Calculations on Mg_4 cluster on the clean TaC(100) surface (lowest form found, unreacted with the surface) with PBEsol (remark: the same calculation in r2SCAN+rVV10 missed its lab check) yield an energy per atom to break the cluster up completely into isolated adatoms on the surface of 0.57 eV, a dissociation energy for loss of one atom as an isolated adatom of 0.89 eV, an E/atom above the bulk metal of -0.07 eV, a mean adsorption energy per atom relative to free atoms (positive = exothermic) of 1.78 eV and an energy cost of dividing into two surface-bound clusters with 2 and 2 atoms of 1.00 eV.

Calculations on the reaction Al(hfac)* → Al* + hfac* on Al/Cu-terminated θ-CuAl2(101) (hfac: hexafluoroacetylacetonate) with harmonic transition-state theory on RPBE//rev-vdW-DF2 (remark: a much lower path may exist) yield a log10 of the forward rate coefficient in s⁻¹ at 200 °C of 3.2, a log10 of the forward rate coefficient in s⁻¹ at 300 °C of 4.9 and a log10 of the forward rate coefficient in s⁻¹ at 400 °C of 6.2.

Calculations on antipolar orthorhombic (Pbca) Hf0.5Zr0.5O2 with Ag on 6.25% of the cation sites and compensating vacancies on 4.69% of the O sites (stress-free, one quasi-random Hf15Zr15Ag2O61 cell) with PBEsol (remark: not checked against measurements) yield a shortest pseudocubic lattice parameter of 4.996 Å, an intermediate pseudocubic lattice parameter of 5.104 Å and a maximum pseudocubic lattice parameter of 5.231 Å.

Calculations on the band of the rock of CH2 bonded to C and N (mixed with the rock of CH3 bonded to C; the lower in wavenumber of 2 such; 2 modes per cell) at the reacting site after the step O-SiMe3* + SiH2(NEt2)2 → O-SiH2(NEt2)* + SiMe3(NEt2) (earlier: SiMe3(NMe2) binds at O-H and loses NMe2 as HNMe2) on hydroxylated (101) face of α-cristobalite SiO2 with 4.9 OH nm⁻² present as single silanols (1.6 nm² cell) with PBEsol (remark: such values missed their lab check in r2SCAN+rVV10; the product may have lower forms) yield an intensity-weighted centroid of the harmonic frequencies of 762 cm⁻¹.

With rev-vdW-DF2, we obtain for decomposition of adsorbed Ru(CH2CHCH2)2 to adsorbed Ru(CH2CHCH2) and adsorbed CH2CHCH2 on the Ru(0001) surface (remark: this method missed its lab check; close to its periodic image, so may depend on the cell's size) a forward activation barrier from the adsorbed reactant of 0.44 eV.

Calculations on the etch reaction InF3(s) + 2 H2O(g) → InF(OH)2(g) + 2 HF(g) of InF3 bulk phase in R-3c with RPBE//r2SCAN+rVV10 (remark: only r2SCAN+rVV10 has a lab check's verdict) yield an overall ΔE per removed atom of 2.46 eV.

With BEEF-vdW on rescaled rev-vdW-DF2 geometries, we obtain for H(ads) on the Si-terminated (021) face of ZrSi2 (axes c < a < b, 1.6 H atoms/nm², most stable site) (remark: the same calculation in rev-vdW-DF2 missed its lab check on pure metals) an Ead of H with μ_H = ½ E(H2) (gas-phase molecule, Ead < 0 exothermic) of -0.40 eV.

Calculations on IrCl3 adsorbed on Si-terminated IrSi(011) (axes b < a < c) precovered with 3.8 N(CH3)2 per nm² (1.57 nm² cell) with rev-vdW-DF2 (remark: this method missed its lab check on clean surfaces; the layer rearranges into a higher form than its reference, and a lower one may exist; an adsorbed state may be short-lived; it may split as it lands; a bond is so stretched that an adsorbate may be little more than its pieces) yield a shift in adsorption energy vs. the clean surface (positive if weaker) of 0.61 eV.